Calculated properties

Pt₄Cu₅Al₃ [P3m1, no. 156] (lattice fixed to that of Ag₄Cu₅Al₃) was studied in SOGGA, where its density of states N(E) averaged over approximately EF ± 0.4 eV equals 0.355 states/eV per atom.
Ba₂CuAuAs₂ [C2/m, no. 12] (+2.25% shear, axes [010] and [100]) was studied in r2SCAN meta-GGA, where its density of states N(E) averaged over approximately EF ± 0.4 eV equals 0.139 states/eV per atom.
Within Stillinger-Weber (force field), Zn₇HgSe₇Te [P3m1, no. 156] is found to have a VRH shear modulus G of 28.65 GPa, a modulus of elasticity (Hill average) of 75.51 GPa, an elastic stiffness c11 of 124.0 GPa, an elastic stiffness c12 of 56.62 GPa, an elastic stiffness c13 of 42.71 GPa and an elastic stiffness c33 of 97.72 GPa.
In experiments on SiC (3C, F-43m), the smallest direct gap is 6.0 eV (298 K). 4H-silicon carbide [P6₃mc, no. 186] was studied in DFT (PBEsol), where its calculated smallest direct gap equals 3.258 eV.